First-principles data

HSE06 run on substrate-free 1L 2H-MoS2 with one Br adatom (remark: not checked against measurements) finished: ΔE_f (q = 0, solid Br reference) = 0.79 eV
r2SCAN+rVV10 run on substitutional point defect Sn_N in an unsupported h-BN monolayer (remark: depends on the cell's size; a lower bound, as the guest's own compounds aren't counted; not checked against measurements) finished: E_f(q = 0), B-rich, μ_Sn = μ(α-Sn) = 5.91 eV, E_f(q = 0), N-rich, μ_Sn = μ(α-Sn) = 8.59 eV
rev-vdW-DF2 run on Ge on Sn's site beside a vacancy of S in free-standing monolayer 1T-SnS2 (remark: not checked against measurements) finished: formation energy when neutral (from diamond-structure Ge, α-Sn and α-S) = 1.95 eV
HSE06 run on iron atom replacing tungsten in a free-standing 2H-WS2 monolayer (remark: a hybrid suits the metal reservoir poorly; not checked against measurements) finished: formation energy of the neutral defect, referenced to bcc Fe and bcc W = 3.40 eV
rev-vdW-DF2 run on substrate-free 1L 2H-WSe2 with one Na adatom (remark: depends on the cell's size; not checked against measurements) finished: formation energy of the neutral defect relative to bulk bcc Na = 0.26 eV
r2SCAN+rVV10 run on free-standing 1T-SnSe2 monolayer with Sb at the Sn site (remark: a lower bound, as the guest's own compounds aren't counted; not checked against measurements) finished: formation enthalpy of the neutral defect in the Sn-rich limit, with the Sb chemical potential set by solid Sb = 0.92 eV, formation enthalpy of the neutral defect in the Se-rich limit, with the Sb chemical potential set by solid Sb = -0.19 eV
HSE06 run on Mn on Mo's site beside a vacancy of Se in free-standing monolayer 2H-MoSe2 (remark: a hybrid suits the metal reservoir poorly; a lower bound, as the guest's own compounds aren't counted; not checked against measurements) finished: E_f(q = 0), Mo-rich, μ_Mn = μ(α-Mn) = 2.76 eV, E_f(q = 0), Se-rich, μ_Mn = μ(α-Mn) = 1.60 eV
rev-vdW-DF2 run on cobalt atom replacing molybdenum in a free-standing 2H-MoTe2 monolayer (remark: a lower bound, as the guest's own compounds aren't counted; not checked against measurements) finished: Mo-rich formation energy for charge state q = 0, with cobalt supplied from its hcp metal = 1.92 eV, Te-rich formation energy for charge state q = 0, with cobalt supplied from its hcp metal = 1.39 eV